Calculated properties

Compound & Space group & Method & Volume [Å³ per atom] \\
\hline
Al16HgPb7Se16S16 & P2, #3 & HSEsol & 24.1 \\